DFT results

formula  system  functional  remark  result
amorphous SiO2 with 4.1 OH per nm²  dicarbonyl(cyclopentadienyl)cobalt adsorbed on a full inhibitor layer of bis(dimethylamino)dimethylsilane (bound by SiMe2(NMe2)2 + H* → SiC4H12N* + C2H7N; 2.1 per nm²), less one molecule per cell,, 1.45 nm² cell, gas at 10 Pa  transition-state theory on optB88-vdW//r²SCAN+rVV10  not checked against measurements; one patch of a glass that a learned potential made; the reference layer relaxed to a lower form; the slab has a lower form; with estimated vibrations  log10 of the equilibrium fractional coverage by the intact molecule, ignoring reactions (250 °C) -5.6
a-HfO2 with a surface OH coverage of 6.7 per nm²  reaction [C4H9S]* + ZrCl4 → Cl* + [C4H9S]ZrCl3 at a full inhibitor layer of butanethiol (bound by BuSH + OH* → C4H9S* + H2O; 3.3 per nm²), less one molecule per cell,, A = 1.19 nm², P = 10 Pa  transition-state theory on HSE06-D3(BJ)//r²SCAN+rVV10  not checked against measurements; from a constrained structure, not a true saddle; one patch of a glass that a learned potential made; the separated products may be too high; with estimated vibrations  log10 of the net rate per site in s⁻¹, ignoring competing reactions (150 °C) -9.0; log10 of the net rate per site in s⁻¹, ignoring competing reactions (250 °C) -3.1; log10 of the net rate per site in s⁻¹, ignoring competing reactions (350 °C) 0.7
clean W(110)  reaction HfCl4 → HfCl3* + Cl* at a full inhibitor layer of imidazole (bound by imidazole → C3H3N2* + ½ H2; 6.1 per nm²), A = 1.48 nm², P = 10 Pa  transition-state theory on rev-vdW-DF2//r²SCAN+rVV10  not checked against measurements; the inhibitors move aside, over an unknown barrier; with estimated vibrations  log10 of the rate constant of the reaction from the adsorbed state in s⁻¹ (250 °C) -3.0
clean Ru(0001)  H2 adsorbed on a full inhibitor layer of pivalic acid (bound by tBuCOOH → C5H9O2* + ½ H2; 3.8 per nm²), lateral cell area: 1.57 nm²  RPBE//r²SCAN+rVV10  r2SCAN+rVV10 missed its lab check on layers' densities and losses; a bond of the adsorbed molecule is much longer than in the gas  molecular adsorption energy (negative if bound) -0.14 eV
clean (100) surface of TiN  reaction [C4H9S]* + ZnEt2 → Et* + [C4H9S]ZnEt (ZnEt2 = diethylzinc) at a full inhibitor layer of butanethiol (bound by BuSH → C4H9S* + ½ H2; 5.6 per nm²), less one molecule per cell,, lateral cell area: 1.78 nm²  optB88-vdW//r²SCAN+rVV10  not checked against measurements; the reference layer relaxed to a lower form  transition-state energy (relative to the separated reactants) 0.40 eV; activation barrier (from the adsorbed state) 1.04 eV; reaction energy (from the separated reactants to the adsorbed products) 0.22 eV; reaction energy (from the separated reactants to the separated products) 1.20 eV
clean Co(0001)  full inhibitor layer of trimethoxy(propyl)silane (bound by Si(nPr)(OMe)3 → SiC6H15O3* + ½ H2), 1.47 nm² supercell, coverage of 1.4 molecules/nm²  r²SCAN+rVV10  a molecule has in effect broken  work function 3.23 eV
(0001) surface of wurtzite CoO bearing 5.7 bridging OH groups per square nanometre, representing cobalt native oxide  inhibitor layer of trimethoxy(propyl)silane (bound by Si(nPr)(OMe)3 + H* → SiC5H13O2* + CH4O), lateral cell area: 1.40 nm²  rev-vdW-DF2//r²SCAN+rVV10  r2SCAN+rVV10 missed its lab check on layers' densities and losses; this method nearly closes the oxide's gap  reaction energy per added molecule (from 0 to 0.7 per nm²) -0.78 eV
clean Cu(111)  reaction [C7H8N]* + HfCl4 → Cl* + [C7H8N]HfCl3 at a full inhibitor layer of p-toluidine (bound by toluidine → C7H8N* + ½ H2; 4.0 per nm²), lateral cell area: 1.48 nm²  r²SCAN+rVV10  -  Bader charge of the reacting Cu atom at the transition state 0.19 e; Bader charge of the reacting N atom at the transition state -1.22 e; Bader charge of the reacting Hf atom at the transition state 2.38 e; Bader charge of the reacting Cl atom at the transition state -0.64 e